Q: What does RPBE give for H segregated to the Σ75 (3 4̄ 0)/(2 1̄1 10) asymmetric grain boundary (52.2°) in fcc Cu (lowest-energy decoration found, 4.17 solute atoms per nm²) (remark: not checked against measurements; the solute changed the boundary's structure; may depend on the cell's size)?
A: The mean solute segregation energy relative to the most stable bulk Cu site (negative for binding) is -0.24 eV.

Task: estimate the PBEsol on r2SCAN+rVV10 geometries result for a freestanding Hf₀.₅Zr₀.₅O₂ membrane with (101) faces and 8 cation layers, derived from the polar oIII polymorph (Pca2_1) (polar c axis, alternating Hf/Zr planes, 1 × (O → 2 F) per 37 Å² surface cell on each side) (remark: not checked against measurements).
Answer: polymorph energy of the bulk from which the slab was cut, measured from the monoclinic (P21/c) bulk 55.2 meV per cation

Task: estimate the PBEsol result for gadolinium-doped wurtzite GaN (8.33% of cation sites) (film orientation (0001), -3% biaxial strain, Ga₄₄Gd₄N₄₈ simulation cell, one quasi-random structure) (remark: the same calculation in r2SCAN+rVV10 missed its lab check).
Answer: high-frequency relative permittivity ε∞ perpendicular to c 5.97 and out-of-plane optical dielectric constant (parallel to c) 6.35

Task: estimate the r²SCAN result for an O atom (bonded to 2 Ga and 2 Zn; 2.35 Å from the defect) at interstitial H (charge -1; as H on metal; nearest metals Ga at 1.7 Å, Ga at 1.8 Å, In at 2.7 Å, Zn at 3.0 Å and Ga at 3.3 Å) in amorphous multicomponent oxide with In, Ga and Zn cations in a mole ratio of 2:1:2 (remark: such values missed their lab check; a learned potential made the glass; usually not the lowest form at this charge).
Answer: ¹⁷O quadrupolar coupling constant C_Q -1.52 MHz and quadrupolar asymmetry 0.21

Task: estimate the r2SCAN+rVV10 result for the reaction Zr(py)2* + 4 F* → ZrF4(py)2(g) (py = pyridine) at the added Zr atom (originally bonded to 6 F) on β-ZrF₄(100) + 1 ZrF₄ unit (1.54 nm^2 surface supercell) (remark: not checked against measurements; a state may be metastable; crowded by its periodic images).
Answer: E_des of the etch product 2.99 eV

Q: What does r2SCAN with spin–orbit coupling + Boltzmann transport with a constant mean free path give for PtSbS in P2₁3 (r2SCAN-relaxed structure) (remark: the same calculation in r2SCAN missed its lab check; the mean Hall coefficient's sign depends on the scattering that is assumed)?
A: The weak-field ordinary Hall coefficient at 295 K is 3.96 ×10⁻¹⁰ m³/C.

Q: What does PBEsol give for the silicon monovacancy on the mixed lutetium–silicon termination of CrB-type LuSi(001) (unreconstructed surface) (remark: the same calculation in r2SCAN missed its lab check on pure metals' adatoms; this ideal face wouldn't be stable in equilibrium)?
A: The energy barrier to migration parallel to [100] is 1.39 eV, the Ea of diffusion ∥ [100], formation energy included, stoichiometric crystal at 300 °C is 2.36 eV, the migration energy barrier transverse to [100] is 2.22 eV and the sum of formation and migration energies for diffusion across [100], stoichiometric composition at 300 °C is 3.19 eV.

Task: estimate the HSE06+D3(BJ)//r2SCAN+rVV10 result for a 6-atom Ni cluster on a free monolayer of MoS2, with one top S in 16 missing (lowest form found, unreacted with the surface) (remark: the same calculation in r2SCAN+rVV10 missed its lab check; each separated part has a vacancy of its own; the program warned about an electronic state).
Answer: cluster binding energy per atom vs. separated adatoms on the surface (positive = bound) -0.86 eV and energy to split into supported clusters of 4 and 2 atoms -0.59 eV

Q: What does r²SCAN give for an O atom (bonded to 3 In; 2.85 Å from the defect) at an O vacancy holding one H (charge +1; as H on metal; the missing O was bonded to 3 In and 1 Zn; nearest metals Zn at 1.9 Å, In at 2.2 Å, In at 2.4 Å, In at 2.6 Å and In at 3.5 Å) in amorphous In-Ga-Zn oxide (In:Ga:Zn = 2:1:1) (remark: not checked against measurements; a learned potential made the glass; without the cell's charged background, about 0.2 eV higher per unit of positive charge; with the core hole its sign may differ)?
A: The ΔEB(O 1s, initial state) with respect to the pristine-film O average is -0.33 eV and the initial-state oxygen 1s core-electron binding energy minus that of the same atom without the defect is 0.22 eV.

Task: estimate the PBEsol result for TiO₂:La (rutile, 2 La_Ti + 1 V_O in 8 f.u.) (most stable arrangement found, (001)-oriented film, +2% in-plane biaxial strain, P1 symmetry, axes of the ideal rutile cell, a ≤ b, monodomain, clamped-cell response at 0 K) (remark: the same calculation in r2SCAN+rVV10 missed its lab check; the rutile cell is partly reconstructed; the cell is polar, so this may be a frozen ferroelectric's response; undoped rutile TiO2 comes out much too soft).
Answer: mean static dielectric constant ε0 32.5, zero-frequency dielectric constant for E ⊥ film plane 33.2, zero-frequency relative permittivity along a 31.4, static relative permittivity along the b axis 32.6 and total (ionic + electronic) dielectric constant in the c direction 33.6

Q: What does rev-vdW-DF2 on r2SCAN+rVV10 geometries give for the reaction B-N + HF → B-F + H-N of one molecule with one B-N bond in sp²-bonded a-BN (at a typical 1.44 Å bond making B–N–B angles of 104° and 120°, target B bonded to 3 N, leaving N to 3 B) (remark: the same calculation in r2SCAN+rVV10 missed its lab check on reaction energies; the glass is a bond-switching model; the molecule falls apart with no barrier)?
A: The energy of reaction from the separated gas molecule and glass, negative when energetically favored is -0.67 eV.

Task: estimate the r²SCAN result for an extra Na atom in amorphous TiO2 (charge +1, Fermi level at mid-gap, mean over cells' lowest sites) (remark: not checked against measurements; a learned potential made the glass).
Answer: dissolution energy relative to bulk Na -3.38 eV and formation energy with μ_Na set to the energy of an isolated Na atom -4.46 eV

Q: What does r2SCAN+rVV10 give for polar orthorhombic (Pca21) Hf₀.₅Zr₀.₅O₂ with Ga on 6.25% of the cation sites and compensating vacancies on 1.56% of the O sites (ε_biax = +2%, (111) film, one Hf₁₅Zr₁₅Ga₂O₆₃ SQS, monodomain, axes: 1 long, 3 along P (P = 0 in fluorite)) (remark: not checked against measurements)?
A: The C11 is 261 GPa, the C22 is 355 GPa, the C33 is 375 GPa, the C23 is 114 GPa, the C13 is 69 GPa and the C12 is 86 GPa.

Task: estimate the r²SCAN result for extra H atom at an interstitial site in an W(110)/a-Al₂O₃/W(110) sandwich (8.7 Å from the electrode's outer plane at interface 1, in the amorphous Al₂O₃, 8.8×10¹³ per cm²) (remark: one site in one model; unstable Bader basins).
Answer: defect-to-electrode electron transfer (Bader charge analysis) -0.43 and qB(H), the net Bader charge -0.80 e

Task: estimate the HSE06 on r2SCAN+rVV10 geometries result for a vacuum-separated HfO₂ (110) slab containing 8 cation planes and constructed from the tetragonal structure (space group P42/nmc) (2 oxygen per 26 Å² of each face exchanged for 2 fluorine apiece, indices for lattice parameters 3.6, 3.6 and 5.2 Å) (remark: not checked against measurements; it may have no barrier to the lower form; only metastable; the k-mesh can miss a band edge).
Answer: bulk-based electron affinity of the surface with the higher vacuum level 2.73 eV and E_vac − E_CBM(bulk) at the face with the lower vacuum level 2.70 eV

Q: What does r²SCAN give for Ni at the coincidence interface of Mo(110) with Ti-terminated TiN(111) (substituting on the most open Mo site, one solute atom per 0.98 nm², matched at 14:13 surface cells, rotated by 0.8°, TiN strained by 0.2% and -2.7%) (remark: not checked against measurements; an idealized interface, with no sites tried inside the TiN)?
A: The impurity segregation energy with respect to the substitutional position in bulk Mo (negative = attractive) is -0.26 eV.

Task: estimate the r2SCAN+rVV10 result for (ethylcyclopentadienyl)(pyrrolyl)ruthenium adsorbed on amorphous TiO₂ with 4.1×10¹⁴ OH/cm² (simulation cell cross-section 1.46 nm²) (remark: one patch of a glass that a learned potential made).
Answer: adsorption-induced change in cell dipole moment, positive with the positive end outward 0.57 e Å, vibrational zero-point term in the adsorption energy 0.06 eV and harmonic entropy change of adsorption, ΔS_ads(250 °C, 1 bar) -210 J/(mol K)

Q: What does HSE06 + transition-state theory with a kT/h prefactor give for a Si dangling bond (backed by two O and one Si) near the interface of SiO2 on Si(111) (1.4 Å into the amorphous SiO2 from interface 1, total charge 0, reaction: Si• + H2 → Si-H + H) (remark: one path at one site in one model; the released atom ends up bonded, not free; an end point may not be fully relaxed; more than one step, with one saddle converged; this method missed its lab check)?
A: The base-10 logarithm of the zero-point-corrected forward rate in s⁻¹ at 125 °C is 7.1 and the base-10 logarithm of the zero-point-corrected forward rate in s⁻¹ at 400 °C is 9.7.

Q: What does PBE0-D3(BJ)//ωB97X-D3(BJ) give for the gas-phase dissociative ionization e⁻ + MeC≡CMe → CH3CCCH2⁺ + H + 2 e⁻ (parent molecule: 2-butyne)?
A: The Eth (thermochemical, 0 K) is 11.55 eV.

Task: estimate the optB88-vdW//rev-vdW-DF2 result for adsorbed CH₃I on Al/Ni-terminated NiAl(110) (remark: the same calculation in rev-vdW-DF2 missed its lab check).
Answer: adsorption energy (negative values indicate binding) -0.50 eV and formation energy relative to CH₄(g), HI(g) and H₂(g) 0.13 eV

Q: What does ωB97M-V//ωB97X-D3(BJ) give for the gas-phase dissociation GaCl2(OMe) → GaCl2 + OCH3 (remark: not checked against measurements)?
A: The energy required to break the bond at T = 0 K is 3.57 eV.

Q: What does ωB97X-D3(BJ) give for gaseous InMe3(OH2) (name: aquatrimethylindium)?
A: The θ_max(C–In–O) is 99 deg.

Q: What does r2SCAN+rVV10 give for atomic F adsorbed on amorphous SiO2 with 2.1 OSiMe3 and 2.1 OH per nm² (areal density of adsorbates: 0.69 nm⁻²) (remark: one small patch, and a learned potential made the glass; the surface is metastable, as it has a lower form; at best metastable, as a reacted form is lower in r2SCAN+rVV10; a bond of the surface opens)?
A: The d_min(F_ads-Si_surf) is 1.58 angstrom.

Task: estimate the PBEsol result for Ge in Fd-3m (in uniaxial strain normal to (100), lateral lattice held).
Answer: true axial stress σt under 1.2% tensile strain 1.34 GPa, true axial stress σt under 3% tensile strain 3.28 GPa, true axial stress σt under 6% tensile strain 6.21 GPa, true axial stress σt under 9% tensile strain 8.77 GPa, true axial stress σt under 12% tensile strain 10.9 GPa and true axial stress σt under 15% tensile strain 12.6 GPa